Calculated properties

| Crystal | Symmetry | Theory | Result |
|---|---|---|---|
| C4H2Ag2O4 | P2_1/c | r2SCAN+rVV10 | electrons per atom (filled shells, O 2p) 4.7; band centre from the valence band top (filled shells, O 2p) -4.15 eV |
| Al4PtCo3 | P4/mmm | r2SCAN meta-GGA | electrons per atom (filled shells, Co 3d) 8.0; band centre from the Fermi level (filled shells, Co 3d) -2.10 eV; electrons per atom (filled shells, Pt 5d) 9.0; band centre from the Fermi level (filled shells, Pt 5d) -4.92 eV; electrons per atom (filled shells, Al 3p) 2.3; band centre from the Fermi level (filled shells, Al 3p) -4.62 eV |
| SnIn2Rb2O6 | C2/m | r2SCAN meta-GGA | electrons per atom (filled shells, Rb 4p) 5.9; band centre from the valence band top (filled shells, Rb 4p) -9.49 eV; electrons per atom (filled shells, In 5s) 0.6; band centre from the valence band top (filled shells, In 5s) -4.09 eV; electrons per atom (filled shells, In 5p) 0.7; band centre from the valence band top (filled shells, In 5p) -2.42 eV |
| InCu2Pd8 | C2/m | r2SCAN meta-GGA | electrons per atom (filled shells, Pd 4d) 9.4; band centre from the Fermi level (filled shells, Pd 4d) -2.50 eV; electrons per atom (filled shells, Cu 3d) 9.8; band centre from the Fermi level (filled shells, Cu 3d) -1.98 eV; electrons per atom (filled shells, In 5s) 1.1; band centre from the Fermi level (filled shells, In 5s) -6.37 eV |